At the MACE-MPA-0+D3(BJ) (machine-learned potential) level, a Re-for-Sn substitution in chalcopyrite zinc tin arsenide (space group No. 122) (substituted fraction x = 1/8) shows an energy of substitution of 2.02 eV.
At the DFT-HSE06 level, Sn substituting for Ga in Sr3Ir4Ga4 (space group I-42m) (1 in 12) shows an energy of substitution of 0.19 eV.
According to HSE06+D3(BJ), an As dopant on a Te site (As(Te)) (3-fold site) in rhombohedral bismuth telluride (1 in 21) has an energy of substitution of 1.13 eV.
At the MACE-MPA-0 (machine-learned potential) level, an Ag dopant on a Pd site (Ag(Pd)) in BaPd₂P (space group No. 141) (1 in 16) shows an energy of substitution of 0.76 eV.
According to SevenNet-l3i5 (machine-learned potential), Y substituting for Ca in Sr2CaTaO6 (space group P21/c) (1 in 4) has an energy of substitution of -3.71 eV.
According to DFT-r2SCAN, Si substituting for As in AsP3 (space group R3) (1 in 18) has an energy of substitution of 0.82 eV.
At the SCAN level, Pd substituting for Bi (site 2 of 2) in SrBi2O4 (space group C2/m) (1 in 8) (remark: doubtful: it includes the strain energy of another functional's geometry) shows an energy of substitution of 2.27 eV.
According to r2SCAN+SOC, an In dopant on an Au site (In(Au)) in Ca₂AuCu₃Ge₄ (space group No. 115) (1 in 4) (remark: doubtful) has an energy of substitution of 0.46 eV.
According to DFT-r2SCAN, Se substituting for Sb in K4Cu2SbBi (space group Amm2) (1 in 4) (remark: doubtful) has an energy of substitution of -0.49 eV.
At the DFT-PBEsol level, a Sn dopant on a Ge site (Sn(Ge)) (site 2 of 3) in SiGe (space group No. 5) (1 in 15) shows an energy of substitution of 0.27 eV.
According to DFT-r2SCAN, a Fe dopant on a Cu site (Fe(Cu)) in chalcopyrite copper gallium telluride (space group No. 122) (1 in 8) has an energy of substitution of 0.82 eV.
At the TM level, Co substituting for Ni in O1-NiO2 (space group P-3m1) (1 in 18) (remark: doubtful: it includes the strain energy of another functional's geometry) shows an energy of substitution of -0.51 eV.
At the DFT-PBEsol level, Te substituting for In in rock-salt InN (space group Fm-3m) (1 in 16) shows an energy of substitution of 2.50 eV.
According to DFT-PBEsol, an In dopant on a B site (In(B)) (site 3 of 3) in AlB₆N₇ (space group No. 5) (1 in 24) (remark: doubtful: the cell isn't fully relaxed) has an energy of substitution of 7.12 eV.
According to DFT (LDA), a Sb dopant on a Te site (Sb(Te)) (site 1 of 2) in YSc₂In₃Te₆ (space group No. 12) (1 in 18) (remark: doubtful: it includes the strain energy of another functional's geometry) has an energy of substitution of 0.83 eV.
According to DFT-PBEsol, Mn substituting for Ni in Nb3NiS6 (space group P6322) (1 in 4) has an energy of substitution of -0.67 eV.
According to PET-OMat-S (machine-learned potential), a Cd dopant on an In site (Cd(In)) (12-fold site) in HfCoIn₅ (space group No. 123) (1 in 20) has an energy of substitution of -0.16 eV.
According to DFT-r2SCAN, Sn substituting for Ga in LaCu2Ga3 (space group P6/mmm) (1 in 18) has an energy of substitution of 0.57 eV.
At the DFT-PBEsol level, an Al dopant on a Pd site (Al(Pd)) (site 1 of 4) in keithconnite (Pd₂₀Te₇) (1 in 20) shows an energy of substitution of -0.83 eV.
At the DFT (LDA) level, a Mn dopant on a vanadium site (Mn(V)) in Ta₅VSn₂ (space group No. 115) (1 in 4) (remark: doubtful: it includes the strain energy of another functional's geometry) shows an energy of substitution of 0.52 eV.
At the GAM level, an I dopant on a Te site (I(Te)) in AgHg₂InTe₄ (space group No. 121) (1 in 16) (remark: doubtful: it includes the strain energy of another functional's geometry) shows an energy of substitution of -0.36 eV.
According to DFT-HSE06, a Sn dopant on an Al site (Sn(Al)) in InGa₂AlP₄ (space group No. 82) (1 in 5) (remark: doubtful: it includes the strain energy of another functional's geometry) has an energy of substitution of 2.68 eV.
At the DFT-HSE06 level, a Na dopant on a Mo site (Na(Mo)) in MgMoN₂ (space group No. 194) (1 in 8) (remark: doubtful: it includes the strain energy of another functional's geometry) shows an energy of substitution of 7.27 eV.
According to DFT-r2SCAN, a Sn dopant on a Te site (Sn(Te)) in stannite Cu₂CdGeTe₄ (1 in 16) (remark: doubtful) has an energy of substitution of 1.37 eV.